* MoTeS$_4$ (#10), +3% isotropic strain within the (100) plane: r2SCAN+rVV10 density of states within about 0.2 eV of the Fermi level 0.181 states/eV per atom, spin polarisation near the Fermi level 99.91 %, largest spin moment on one atom 1.773 μB, energy relative to the unstrained cell 19.84 meV/atom, mean in-plane stress, positive in tension 4.502 GPa
* SrMgBr$_2$ (#166): r2SCAN-L hole mass (harmonic mean over directions) 0.494 m_e
* CdSiN$_2$ (#122), +2.4% isotropic strain within the (001) plane: DFT (r2SCAN) strain normal to the (001) plane -3.338 %
* Ni$_2$AgSb (#225): BEEF-vdW calculated band gap 0.00 eV
* LaHg$_3$Al (#107), using the LaZn$_3$Al cell parameters: DFT-PBEsol density of states within about 0.2 eV of the Fermi level 0.372 states/eV per atom
* Al$_2$BiAsTe$_4$ (#10): DFT (r2SCAN) density of states within about 0.4 eV of the Fermi level 0.479 states/eV per atom, highest zone-centre vibration of the computed cell 225.8 cm⁻¹
* Au2AlBSe4 (I-4): DFT (r2SCAN) formation energy -0.26 eV per atom
* TiTaNb$_2$C$_2$ (#156): DFT-PBEsol (remark: without LO-TO splitting) highest zone-center phonon frequency 653 cm⁻¹
* LaMoN$_3$ (#63): SevenNet-l3i5 (machine-learned potential) lowest optical phonon at the zone centre (negative if imaginary) -160.7 cm⁻¹
* Ag$_2$Rh$_5$ (#139), +3% uniaxial strain parallel to [001]: AM05 density of states within about 0.2 eV of the Fermi level 1.183 states/eV per atom
* RePd$_2$ (#63), using the ReNi$_2$ cell parameters: DFT (LDA) density of states within about 0.2 eV of the Fermi level 0.572 states/eV per atom
* FeRhPt$_4$ (#38): HISS (remark: doubtful) volume 14.7 Å³ per atom
* TiSnS$_3$Se (#6), at 4 gigapascals: OFR2 density of states within about 0.2 eV of the Fermi level 0.225 states/eV per atom
* ordered SnS$_{0.5}$Se$_{0.5}$ (#8): DFT-PBEsol highest zone-centre vibration of the computed cell 181.3 cm⁻¹
* ordered Si$_{0.5}$Ge$_{0.3}$Sn$_{0.2}$ (#160), at 2 gigapascals: PET-OMat-S (machine-learned potential) volume 23.5 Å³ per atom
* TiTa3 (Immm), at 8 GPa: rVV10 density of states within about 0.2 eV of the Fermi level 1.662 states/eV per atom, mean Fermi velocity 3.432 10⁵ m/s